Within rev-vdW-DF2, SiHCl3* → SiCl3* + H* on Cl-precovered, Si-terminated tetragonal WSi2(112) (8.0 Cl/nm²) (1.24 nm² of surface per periodic cell) (remark: this method missed its lab check on clean surfaces' barriers; the surface itself rearranges; counts from the reactant's rearranged layer; the top may be too high, as its layer is in a higher form than the reactant's; may include a further rebuilding of the surface) is found to have a saddle-point energy with respect to the gaseous reactant of 2.55 eV.
Co on Y's site in cubic Y2O3 [Ia-3] (on the Y site with 6 O neighbours at a mean 2.28 Å, net spin 6 μB at charge +2 and 5 μB at charge +1, in a metastable form at charge +1) was studied in r²SCAN (remark: the same atoms are lower as another defect; the spin is unsure; one charge would lose its carrier to a band), where its generalised configuration coordinate offset ΔQ between the +2 and +1 charge states equals 2.17 amu^½ Å and its maximum atomic displacement between charge states +2 and +1 equals 0.12 Å.
Within HSE, the C_Si–C_Si complex in beta-carborundum (charge-state-specific ground-state geometry) (remark: the pair may not be bound; a charge isn't stable at this strain; not checked against measurements) is found to have a defect level E(+1/0) − Ev, hydrostatic strain with ΔV/V₀ = -1.5% of 0.126 eV and a charge transition level ε(+1/0) relative to the VBM at -2% biaxial strain in the (001) plane, most favorable defect orientation of -0.001 eV.
Within rev-vdW-DF2, the band of the twist of NH2 bonded to two Hf (mixed with the wag of NH2 bonded to two Hf; one mode per cell) at the reacting site after the step N-H* + HfCl4 → N-HfCl3* + HCl on aminated monoclinic HfO2(001) with surface densities of 3.8 bridging NH2/nm² and 3.8 bridging OH/nm² (cell covering 1.1 square nanometres) (remark: not checked against measurements; the product may have lower forms) is found to have an IR band intensity per simulation cell (electric field along the surface normal) of 1.6 km/mol.
thermal ALD of Rh on Rh(111) from [RhCl(CO)2]2, then Si2H6 (doses: 10 Pa for 2 s then 100 Pa for 10 s, with 5 s purges) was studied in a mean-field microkinetic model on rev-vdW-DF2 (worse than guessing on published processes) (remark: this model missed its lab check; the model has no sink for the precursor's carbon, so any that stays limits growth; some by-products' volatility is assumed; by-products leave only because the model's crowding weakens their binding; self-limited growth, with solid RhSi favoured), where its net Rh growth per cycle at 100 °C equals 0.30 atoms/nm².
Within ωB97M-V/SMD//B3LYP-D4, the first transition state in the aqueous cleavage of the Ti-O bond of Ti(OH)3-OTi(OH)3 (a cluster model of TiO2) by HO2⁻ (keeping its O-O bond) (3 further explicit waters, etchant at 1 mol/L, a path on which the metal first binds the new group; at this point: Ti-O forms) is found to have a Wiberg bond order (WBO) of the titanium–oxygen bond to the leaving group of 1.23.
Within transition-state theory with Eckart tunneling on PBE0-D3(BJ)//ωB97X-D3(BJ), the gas-phase ligand exchange Ir(CH2CHCHCH2)Cp + AlCl3 → Ir(CH2CHCHCH2)Cl + AlCpCl2 (remark: not checked against measurements; in ωB97M-V at 300 °C it's limited by the products' separation, so only an upper bound; the pair may be trapped as a complex) is found to have a decadic logarithm of the reaction rate constant in cm³ per molecule per second at 100 °C in the high-pressure limit of -29.0, a decadic logarithm of the reaction rate constant in cm³ per molecule per second at 200 °C in the high-pressure limit of -24.5, a decadic logarithm of the reaction rate constant in cm³ per molecule per second at 300 °C in the high-pressure limit of -21.5 and a decadic logarithm of the reaction rate constant in cm³ per molecule per second at 400 °C in the high-pressure limit of -19.5.
Within r²SCAN, an O atom (bonded to 3 In and 1 Zn at 2.07 to 2.33 Å) in In-Zn-O in the amorphous phase (In:Zn at. ratio 5:1) (pristine, quenched model 3) (remark: such values missed their lab check; a learned potential made the glass) is found to have a ¹⁷O quadrupolar coupling constant C_Q of -1.97 MHz and an electric field gradient asymmetry parameter of 0.68.